## karrooite (magnesium dititanate) (Cmcm), r2SCAN-optimized structure
PBE0 results
computed direct gap Eg^dir: 5.29 eV
lab value: band gap = 3.4 eV (pseudobrookite)